First-principles data

VNi6Pd in P4/mmm was studied in r²SCAN, where its unscreened plasma frequency equals 3.96 eV, its rms Fermi velocity ⟨v_F²⟩^(1/2) equals 2.36 ×10⁵ m/s, its ρλ equals 9.34 ×10⁻¹⁶ Ω m², its ħω_p,min equals 3.80 eV, its maximum plasma frequency equals 4.03 eV and its resistivity–mean free path product along the best axis equals 8.91 ×10⁻¹⁶ Ω m².
Within r2SCAN+rVV10, Cs2SbCl4F2 in P-1 is found to have an energy above the ground-state hull of 81 meV atom⁻¹, a cohesive energy Ec of 3.30 eV/atom, a density ρ of 3.81 g/cc and an energy of formation including the spin-orbit interaction of -2.028 eV/atom.
Ru2PtGa4 in I4/mmm was studied in r²SCAN, where its unscreened plasma frequency equals 4.22 eV, its rms Fermi velocity ⟨v_F²⟩^(1/2) equals 4.80 ×10⁵ m/s, its ρλ equals 15.5 ×10⁻¹⁶ Ω m², its ħω_p,min equals 4.18 eV, its maximum plasma frequency equals 4.24 eV and its resistivity–mean free path product along the best axis equals 14.7 ×10⁻¹⁶ Ω m².
Within r²SCAN, SrHf(AsO4)2 in P-3 is found to have a bulk modulus B of 38 GPa.
Within r²SCAN, CaThRh4 in F-43m is found to have a small-sphere absorption in water over the 400–700 nm range of 15 μm²/μm³ and a small-sphere absorption in water over the 700–1350 nm range of 3.3 μm²/μm³.
CuNi2Te4 in Fd-3m was studied in r²SCAN, where its unscreened intraband plasma energy equals 3.52 eV, its lowest-energy plasmon equals 17.46 eV, its quasi-static Q_LSPR (−ε1/ε2) at 633 nm equals 0.11, its solar absorptance of an opaque sample equals 40 %, its VLT (10 nm film) equals 33 % and its mean imaginary dielectric constant ε₂ due to interband transitions at wavelengths of 800 to 2500 nm equals 36.
Within r²SCAN, Nb3Al2N in P4132 is found to have an electronic DOS at the Fermi energy of 0.33 per eV per atom.
RbWSbO6 in Ima2 was studied in r²SCAN, where its average QTAIM charge of Rb equals 0.92 e, its average QTAIM charge of W equals 3.17 e, its average QTAIM charge of Sb equals 3.16 e and its average QTAIM charge of O equals -1.21 e.